DFT results

Formula	Symmetry	Case	Method	Remark	Result
Al1 Ga1 Si2 Tc2	P4mm, no. 99	(001) face	r2SCAN	may be polar	surface energy 1.8 J m⁻²
Ge8 O2 Sr1	P$\bar{3}$m1, no. 164	(10$\bar{1}$1) face	r2SCAN	-	surface energy 1.0 J m⁻²
In5As3Se3	Pmm2	-	strained cells' stresses (r2SCAN+rVV10)	-	longitudinal elastic stiffness given to AMSET 62 GPa
Mo1 N2 Ta1	P$\bar{6}$m2, no. 187	-	r2SCAN	-	calculated density 12.11 g/cm^3; E$_{compound}$ − E$_{competing}$ phases 131 meV per atom; cohesive energy 6.61 eV/atom; DOS at E$_{F}$ 0.46 per eV per atom
Ag2 Cd3 Hg1 O24 Sr4 V6	C2/c, no. 15	-	r2SCAN	-	lattice contribution to the thermal conductivity at 300 K, maximized over direction (Boltzmann equation, r2SCAN functional) 1.10 W/mK
Cu3 O19 Ta7	P2$_{1}$/m, no. 11	-	r2SCAN+U	-	net magnetic moment μ 0.0 μB per atom
Al2 Mg1 Sb2 Te2 Zn1	Pm, no. 6	-	r2SCAN	-	heat of formation -0.5 eV/atom
Ag3 As1 Nd1	Cmme, no. 67	-	BEEF-vdW	-	calculated density 7.94 g/cm^3; DOS at E$_{F}$ 0.32 per eV per atom
Al1 N1 O2 Si1	Cc, no. 9	(111) face	r2SCAN	-	surface energy 1.8 J m⁻²
Al4 O21 Re2 W3	Pc, no. 7	(100) face	r2SCAN	-	surface energy 1.0 J m⁻²
Hf4NH5	R3m	-	r2SCAN	-	G-modulus 50 GPa; modulus of elasticity 138 GPa
I2 Mg3 Te2	Pmn2$_{1}$, no. 31	-	r2SCAN+rVV10	-	net magnetic moment μ 0.0 μB per atom
OsSiS	Pmn21	(010) surface	r2SCAN	-	surface energy 1.5 J m⁻²
Hg1 Ti6 W3	R3m, no. 160	-	r2SCAN+rVV10	the magnetic order is undecided	site magnetic moment (max.) 0.55 μ_B; magnetization 0.00 T; magnitude of the spin polarisation P at the Fermi energy 0.00 %; E(lowest non-FM order) − E(FM) -3 meV per magnetic atom
O3 W1	P6$_{3}$/m, no. 176	(11$\bar{2}$0) face	r2SCAN+U	-	surface energy 0.3 J m⁻²
Er1 Hg1 Sn1	P6$_{3}$mc, no. 186	(10$\bar{1}$2) face	r2SCAN	-	surface energy 0.6 J m⁻²